Simulation summary

Compound, Symmetry, System, Method, Remark, Result
Rh, No. 225, "adsorbed atomic O on the (111) surface, unreconstructed, with the A step (close-packed, with a square microfacet), on the vicinal (557) surface with terraces 13.1 Å wide, one O per 8.0 Å of step", DFT-PBEsol, not checked against measurements, energetic preference for the best step site over the best terrace site (positive for accumulation at steps) 0.19 eV; shift in step-edge energy per unit length for terrace-to-step transfer of oxygen -24 meV/Å; dilute-limit Boltzmann estimate of log10(best step site occupancy/best terrace site occupancy) at 25 °C 3.3; dilute-limit Boltzmann estimate of log10(best step site occupancy/best terrace site occupancy) at 200 °C 2.0; dilute-limit Boltzmann estimate of log10(best step site occupancy/best terrace site occupancy) at 400 °C 1.4
4H-SiC, -, "boron on the carbon site paired with boron on the carbon site (B_{C}–B_{C}), 4H polytype, charge +1, spin 1/2, on the quasi-cubic site of C and the quasi-cubic site of C, about C1 symmetry, nucleus: C with 4 Si at 1.88 to 1.90 Å, 2.97 Å from the atom with the most spin", DFT-HSE06, probably depends on the cell's size, isotropic HFCC for ¹³C 20.5 MHz; ¹³C anisotropic hyperfine parameter b (A∥ = a + 2b) 13.3 MHz; N↑ − N↓ in the atom's Voronoi cell 0.128 electrons; s-orbital spin population in the atom's PAW sphere 0.005 electrons; p-projected spin magnetization within the atom's PAW sphere 0.078 electrons
gas-phase dissociative ionization e⁻ + LuMe3 → LuMe2⁺ + CH3 + 2 e⁻, -, -, B2GP-PLYP-D3(BJ)//ωB97X-D3(BJ), not checked against measurements, thermodynamic threshold (T = 0 K) 8.67 eV
strontium interstitial in methylated silica glass (SiCOH) with two methyls per three silicon atoms, -, "charge +1, Fermi level at mid-gap, mean over cells' lowest sites", DD-PBE0 on r2SCAN geometries, not checked against measurements; the glass is a bond-switching model, solution energy with a gas-phase Sr atom as reference -2.19 eV
a-Ta₂O₅ (4.7 OH/nm²), -, "reaction OH* + BuSH → SBu* + H2O (BuSH = butanethiol), 1.27 nm² cell, gas at 10 Pa", transition-state theory on r2SCAN+rVV10, not checked against measurements; one patch of a glass that a learned potential made; the slab has a lower form, "Ea for desorption of the gaseous product (Arrhenius, 250 °C) 0.64 eV; log10 of the frequency factor for desorption of the gaseous product in s⁻¹ at 250 °C 16.0; log10 of the first-order rate constant for desorption of the gaseous product in s⁻¹ at 250 °C 9.8"
vacant O site near the interface of the HfO₂/SiO₂ stack on the (001) face of Si, -, "3.5 Å into the amorphous HfO2 from interface 2, the first interface of SiO2 with HfO2, at a site bonded to 3 Hf", TASK, one site in one model; one charge is only metastable; the defect moves or rebonds away from this site; a nearby site is lower; a lower state of another sort isn't counted; a lower structure may be missing; the same calculation in HSE06 missed its lab check, (+2/+1) charge transition level above the Si VBM 2.32 eV
corundum (Al₂O₃), -, "carbon on the oxygen site (C_{O}), charge 0, spin 1, about C2 symmetry, nucleus: O with 4 Al at 1.86 to 1.98 Å, 2.74 Å from the atom with the most spin, mean of 2 alike", PBEsol on HSE06 geometries, -, ¹⁷O Fermi contact term -11.1 MHz; anisotropic part b of the ¹⁷O hyperfine interaction (A∥ = a_iso + 2b) -3.46 MHz; ¹⁷O quadrupole coupling constant 2.10 MHz; N↑ − N↓ in the atom's Voronoi cell 0.045 electrons
Al(C₂H₅)₃Cl* dissociation to Al(C₂H₅)₃* + Cl* on the Al₃Sc(111) surface exposing both Al and Sc, -, -, harmonic transition-state theory on r2SCAN+rVV10//rev-vdW-DF2, "the same calculation in rev-vdW-DF2 missed its lab check on barriers; the barrier may be too low, as DFT didn't follow the whole path", "decadic logarithm of the forward rate coefficient in s⁻¹ at 200 °C 10.6; decadic logarithm of the forward rate coefficient in s⁻¹ at 300 °C 10.9; decadic logarithm of the forward rate coefficient in s⁻¹ at 400 °C 11.1; log10 kb (s⁻¹ per site, unit coverages) at 300 °C 6.8"
otherwise hydrogen-covered silicon (001)-(2×1) surface with SB steps in the nonrebonded configuration, -, "reaction Cl* + H* → HCl(g) (recombinative desorption) at two neighbouring atoms of a step's edge (Ge-Cl and Ge-H), 4.73 nm² cell", RPBE//r2SCAN+rVV10, "not checked against measurements; a state with two lone dangling bonds may have a lower, spin-polarized form", "reaction energy ΔE before by-product desorption, products adsorbed 1.85 eV"
loss of Cl⁺ from gas-phase GeHCl⁺ leaving neutral GeH, -, -, ωB97M-V//ωB97X-D3(BJ), not checked against measurements, reaction energy for dissociation at 0 K 7.65 eV
"wurtzite AlN with In on 8.33% of the cation sites, with the dopants filling whole columns along c", -, "stress-free, Al44In4N48 cell, single domain", DFT-r2SCAN, not checked against measurements, "piezoelectric tensor component e33 1.39 C/m2; piezoelectric tensor component e31 -0.58 C/m2; piezoelectric tensor component e15 -0.32 C/m2; e31,f -0.96 C/m2"
the reaction SiH4* → SiH3* + H* on Mo(110) precovered with 5.3 Cl per nm², -, 1.12 nm² cell, r2SCAN+rVV10//rev-vdW-DF2, "the same calculation in rev-vdW-DF2 missed its lab check on clean surfaces' barriers; the layer rearranges into a higher form than its reference, and a lower one may exist; the clean surface's value is doubtful", "TS energy shift, covered minus clean surface, gas-referenced 0.83 eV"
"zinc-blende-type GaN alloyed with Zn and Zr at cation fractions of 25% and 25%, respectively", -, "stress-free, one quasi-random Ga24Zn12Zr12N48 cell", DFT (LDA), not checked against measurements, unit-cell parameter a 4.590 angstrom
amorphous phase of In-Ga-Zn-O with 2:1:2 cation stoichiometry, -, "Zn atom (bonded to 3 O; to 4 O without the defect; 2.58 Å from the defect) at an O vacancy (charge 0; the missing O was bonded to 2 In and 2 Zn; nearest metals In at 2.0 Å, In at 2.2 Å, Zn at 2.6 Å, Zn at 3.1 Å and In at 3.7 Å)", LAK on r2SCAN geometries, "such values missed their lab check; a learned potential made the glass; it may ionize in a larger cell; the sign means little, as η is near 1", ⁶⁷Zn quadrupolar coupling constant C_Q 44.6 MHz
fluorine transfer from adsorbed TaF₅ to the N-terminated ε-TaN(10-11) surface to form adsorbed TaF₄, -, -, harmonic transition-state theory on RPBE//rev-vdW-DF2, no saddle was found on the path, "decadic logarithm of the forward rate coefficient in s⁻¹ at 200 °C 13.0; decadic logarithm of the forward rate coefficient in s⁻¹ at 300 °C 13.1; decadic logarithm of the forward rate coefficient in s⁻¹ at 400 °C 13.1; log10 kb (s⁻¹ per site, unit coverages) at 300 °C 3.8; log10 of the reactive sticking probability at 300 °C 0.0"
dissociative electron attachment to gas-phase AlI producing Al⁻ and I, -, -, CCSD(T)//ωB97X-D3(BJ), not checked against measurements, thermodynamic threshold (T = 0 K) 3.19 eV
amorphous SiO₂ film with TaN(001) top and bottom electrodes and 4.0 × 10¹⁴ cm⁻² of extra oxygen, -, Si atom (bonded to 4 O at 1.59 to 1.67 Å; 5.4 Å into the amorphous SiO2 from the electrode's outer plane) in a stack, DFT-r2SCAN, one small model of the interface, "q_Bader(Si) in the ground state 3.32 e; change in the atom's electron count on creating its core hole, for bands within about 1 eV of the Fermi level 0.02"
the 180° domain wall on (21-30) in wurtzite Al0.833Ga0.167N, -, "an IDB* with a kink every 2½ cells, whose step moves those kinks, one random arrangement of 216 sites", LDA on r2SCAN+rVV10 geometries, not checked against measurements, domain-wall energy 323 mJ/m²
rutile SnO2, P42/mnm, "Ti on Sn's site, in its lowest form at each charge", DFT-HSE06, the supercell may bias an open shell's anisotropy; not checked against measurements, "formation enthalpy change ΔHf of the defect (q = +1, EF = E_VBM) at -1.5% hydrostatic volumetric strain -71 meV; formation enthalpy change ΔHf of the defect (q = +1, EF = E_VBM) at +1.5% hydrostatic volumetric strain 65 meV; change in defect formation energy at -2% biaxial strain in the (001) plane for charge state +1, with the Fermi level at the VBM -103 meV; change in defect formation energy at +2% biaxial strain in the (001) plane for charge state +1, with the Fermi level at the VBM 60 meV; change in defect formation energy at -1% strain under uniaxial stress along [100], charge state +1, Fermi level at the VBM -12 meV; change in defect formation energy at +1% strain under uniaxial stress along [100], charge state +1, Fermi level at the VBM 6 meV"
InGaZnO₄ quenched into the amorphous state at 3 K ps⁻¹, -, "O atom (bonded to 2 In and 2 Zn; 3.08 Å from the defect) at an O vacancy holding one H (charge -1; as H on metal; the missing O was bonded to 2 Ga and 2 Zn; nearest metals Zn at 1.3 Å, Zn at 1.6 Å, Ga at 2.3 Å, In at 2.8 Å and Ga at 3.2 Å)", DFT-r2SCAN, "such values missed their lab check; a learned potential made the glass; it may ionize in a larger cell; metals trap two of the electrons, and in HSE06 such forms are almost never as stable as charge +1; the sign means little, as η is near 1", C_Q (e²qQ/h) of ¹⁷O 2.62 MHz; quadrupole asymmetry parameter η 0.99
gallium-doped germanium (Fd-3m) with a substitutional dopant concentration of 3.4×10²⁰ cm⁻³ (0.781 at.%), -, "periodic array of neutral dopants, at the undoped r2SCAN lattice, site symmetry -43m", DFT-r2SCAN, not checked against measurements, average distance from Ga to its nearest neighbors 2.430 angstrom; off-centre displacement of gallium 0.00 angstrom; ⟨dNN⟩ of the replaced atom in the pure host 2.458 angstrom
rhombohedral Sb₂Te₃, -, "chlorine on the tellurium site (Cl_{Te}), on the 3a site with 6 Sb neighbours at a mean 3.17 Å, with the pure elements as reservoirs", rev-vdW-DF2 with HSE06 band edges, an unsure finite-size correction; not checked against measurements, energy of defect formation with the Fermi level at the gap centre -0.79 eV; stable charge state q at midgap EF 1 e
polar orthorhombic (Pca21) ZrO₂ with Sr on 9.38% of the cation sites and compensating vacancies on 4.69% of the O sites, -, "stress-free, one quasi-random Zr29Sr3O61 cell", DFT-HSE06, the polar phase is strongly distorted, "mean static k value at fixed strain 26.8; clamped static relative permittivity along a (long axis) 22.5; ε22(0), electronic plus ionic, at fixed strain 26.7; static dielectric constant along the polar c axis at fixed strain 31.3"
"amorphous SiOC (9 at.% C, no H, modeled as Si₄₂C₁₀O₆₄)", -, "one Ar atom, at one cell's bottleneck, in a ring of 10 Si, 1 C and 9 O atoms, centred 2.33 Å from the nearest atom of the undisturbed glass, closest contact Ar to O 2.57 Å", transition-state theory on r2SCAN+rVV10, not checked against measurements; the glass is a bond-switching model; uncertain by an order of magnitude or more; a real film may be far more permeable, "log₁₀ gas permeability in mol·m/(m²·s·Pa), that cell, dilute limit, 200 °C -23.9; log₁₀ gas permeability in mol·m/(m²·s·Pa), that cell, dilute limit, 400 °C -21.0; log₁₀ gas permeability in mol·m/(m²·s·Pa), that cell, dilute limit, 900 °C -18.0"
alpha-quartz SiO₂, -, "hafnium on the silicon site paired with an oxygen monovacancy (Hf_{Si}–V_{O}), charge -1, spin 1/2, about C1 symmetry, nucleus: O with 1 Si at 1.58 Å and 1 Hf at 1.97 Å, 1.97 Å from the atom with the most spin", PBEsol on HSE06 geometries, "a lower, rearranged state exists", ¹⁷O Fermi contact term 1.16 MHz; anisotropic part b of the ¹⁷O hyperfine interaction (A∥ = a_iso + 2b) -4.20 MHz; ¹⁷O quadrupole coupling constant -2.26 MHz; N↑ − N↓ in the atom's Voronoi cell 0.048 electrons
SiO2 on Si0.75Ge0.25(001) strained to Si, -, "Si dangling bond (backed by two Si and one Ge, a centre of the Pb family) near the interface, 0.9 Å into the Si0.75Ge0.25 from interface 1, Fermi level at the VBM of Si0.75Ge0.25, against H2 molecules", DFT-r2SCAN, one site in one model; not checked against measurements, "E_f from the H-passivated site, q = +1 1.39 eV; E_f from the H-passivated site, q = 0 1.11 eV; E_f from the H-passivated site, q = -1 1.44 eV"
Pt, No. 225, "free-standing 1.48 nm diameter [100] nanowire, 45 atoms per repeat, 300 K, current along the wire, by projection on atomic spheres", DFT-PBEsol, the k-mesh may miscount a channel, G_undercoordinated/G_total (ballistic) 52.0 %
aluminum- and phosphorus-doped TiO₂ anatase (1 Al and 1 P in place of titanium in 8 formula units), -, "lowest arrangement found, stress-free, space group P1, the ideal anatase cell's axes a ≤ b", PBEsol on r2SCAN+rVV10 geometries, not checked against measurements, mean Z*aa(P) 4.31 e; average Born dynamical charge of P along b 4.81 e; mean P Born charge Z* parallel to the c axis 4.28 e; mean Z*aa(O) -2.77 e; average Born dynamical charge of O along b -2.56 e; mean O Born charge Z* parallel to the c axis -2.39 e
monoclinic ZrO₂, -, "interstitial nitrogen atom (Nᵢ), charge 0, spin 1/2, about C1 symmetry, nucleus: O with 3 Zr at 2.05 to 2.13 Å, 3.68 Å from the atom with the most spin", DFT-HSE06, this charge is never the stable one, ¹⁷O Fermi contact term -2.60 MHz; anisotropic part b of the ¹⁷O hyperfine interaction (A∥ = a_iso + 2b) -1.60 MHz; ¹⁷O quadrupole coupling constant -0.97 MHz; η 0.39; N↑ − N↓ in the atom's Voronoi cell 0.009 electrons; p-projected spin magnetization within the atom's PAW sphere 0.007 electrons
substitutional P at the Ta site 1.2 Å below the Si-terminated TaSi₂(10-12) surface, -, P relaxes off the site, RPBE on rescaled rev-vdW-DF2 geometries, "the same calculation in rev-vdW-DF2 missed its lab check on pure metals; metastable, as the impurity lies lower away from the site", "substitutional impurity formation energy (μ_P set by gaseous PH₃ minus 3/2 H₂, μ_Ta by bulk solid Ta) 2.46 eV"
"CsCl-type NiAl(110) with 7.5 F atoms per nm², deposited at random and annealed", -, "mean of 2 samples, 93 Å² surface cell", LAK + Boltzmann transport, the same calculation in r2SCAN missed its lab check on pure metals, "diffuse scattering fraction 1 - p (0 for specular scattering) 0.768; Δρ·d per surface, thick-film limit, averaged over current directions 10.69 μΩ cm nm; surface-scattering contribution to the resistivity–thickness product per surface, thick-film limit, current along [001] 7.54 μΩ cm nm; surface-scattering contribution to the resistivity–thickness product per surface, thick-film limit, current along [1-10] 13.84 μΩ cm nm"
ordered Ge₀.₂₅Si₀.₇₅, No. 115, "interstitial potassium atom (Kᵢ), an ordered alloy, with the pure elements as reservoirs", rev-vdW-DF2 with HSE06 band edges, a lower state may be missing; not checked against measurements, energy of defect formation with the Fermi level at the gap centre 3.55 eV; stable charge state q at midgap EF 1 e